Simulation summary

Formula & Symmetry & Theory & Result & measured \\
\hline
Al1 Pt8 (110) surface & I4/mmm & DFT (r2SCAN) & surface energy 1.96 J/m2 & - \\
Au1 Mo4 N2 Pd1 & P-3m1 & DFT (r2SCAN) & magnetic moment 0.00 μB/atom & - \\
Ac2 O2 S1 & P-3m1 & hybrid DFT (HSE06) & computed least direct gap 4.23 eV; computed band gap with spin-orbit coupling 4.01 eV & - \\
Al3 Au1 Ca3 Ge2 & P-62m & r2SCAN+rVV10 & volume 20.4 Å³/atom & - \\
orthorhombic GeS & Pnma & rev-vdW-DF2 & formation energy -0.31 eV/atom & formation enthalpy = -69 kJ/mol (orthorhombic) \\
K2 S2 Zn1 & Ibam & DFT (r2SCAN) & density 2.64 g/cm³; energy above competing phases -48 meV/atom; cohesive energy 3.09 eV/atom & - \\
ordered Hf0.5Ti0.5Ru2Ge & R-3m & DFT (r2SCAN) & density 11.19 g/cm³; energy above competing phases 7 meV/atom; cohesive energy 6.22 eV/atom & - \\
Al1 Ba2 La1 O5 & Fmmm & hybrid DFT (HSE06) & computed band gap 4.31 eV & - \\
Al4 Ni3 O9 & C2/m & DFT (r2SCAN) & volume 9.3 Å³/atom & - \\
Al7 As5 Se3 & Pmc2_1 & r2SCAN+rVV10 & density 3.76 g/cm³; energy above competing phases 10 meV/atom; cohesive energy 4.03 eV/atom & - \\
Au15 Cu2 In2 Nb1 (32-1) surface & C2/m & RPBE & adsorption energy of H by RPBE 0.02 eV & - \\
ordered Ba0.125Sr0.875ZnO2 (012) surface & Pm & DFT (r2SCAN) & surface energy 0.87 J/m2 & - \\